formula	symmetry	method	quadrupole coupling size (Ca) [MHz]	highest NQR line (Ca) [MHz]	field gradient Vzz (Br) [×10²¹ V/m²]	field gradient's asymmetry (Br)	quadrupole coupling size (Br) [MHz]	highest NQR line (Br) [MHz]
RbCaCeBr₆	P3̄1c	r²SCAN+U	0.0092	0.002	-6.78	0.33	50.6	25.8